Cs2Se in Pnma, neutral Se interstitial, 24-atom cell, Cs-rich
functional: MACE-MPA-0+D3(BJ) (machine-learned potential)
ΔE<sub>f</sub>: 3.20 eV

α-cristobalite SiO2 in P41212, neutral H interstitial, 24-atom cell, O-rich
functional: PBE
ΔE<sub>f</sub>: 2.45 eV

chalcopyrite LiInTe2 in I-42d, neutral Li-on-In antisite, 32-atom cell, from the pure elements
functional: r²SCAN
ΔE<sub>f</sub>: 1.56 eV

Ba<sub>2</sub>ZrSnO<sub>6</sub> in Fm-3m, neutral Sn-site vacancy, 40-atom cell, from the pure elements
functional: PBE
ΔE<sub>f</sub>: 10.55 eV

Li<sub>11</sub>Mg in P-6m2, neutral Li-site vacancy (site 2 of 6), 48-atom cell, Li-rich
functional: MACE-MPA-0 (machine-learned potential)
ΔE<sub>f</sub>: 0.55 eV

ordered PbS<sub>0.5</sub>Se<sub>0.5</sub> in R-3m, neutral antisite Se on the Pb sublattice, 28-atom cell, from the pure elements
functional: MACE-MPA-0 (machine-learned potential)
ΔE<sub>f</sub>: 2.07 eV

MgCu2-type BaRh<sub>2</sub>, neutral C at an interstitial site, 24-atom cell, Ba-rich
functional: PET-OMat-S (machine-learned potential)
ΔE<sub>f</sub>: -1.05 eV

In4Ga2P3As3 in P1, neutral In vacancy (site 4 of 4), 24-atom cell, from the pure elements
functional: SevenNet-l3i5+D3(BJ) (machine-learned potential)
ΔE<sub>f</sub>: 2.29 eV

La<sub>8</sub>Te in P-62m, neutral La-site vacancy (13-fold site), 27-atom cell, Te-rich
functional: PW91
remark: doubtful: it includes the strain energy of another functional's geometry
ΔE<sub>f</sub>: 0.85 eV

MoRe3S4Te4 in R3m, neutral Te vacancy (next to 3 Re), 24-atom cell, from the pure elements
functional: SevenNet-0 (machine-learned potential)
ΔE<sub>f</sub>: 1.19 eV

rhombohedral Al4C3 in R-3m, neutral C vacancy (5-fold site), under +1.5% of biaxial strain in the (0001) plane, 49-atom cell, Al-rich
functional: LDA
remark: doubtful: it includes the strain energy of another functional's geometry
ΔE<sub>f</sub>: 2.93 eV

Y<sub>3</sub>C<sub>2</sub>I in P-3m1, neutral I-site vacancy, 24-atom cell, from the pure elements
functional: PBE
ΔE<sub>f</sub>: 2.71 eV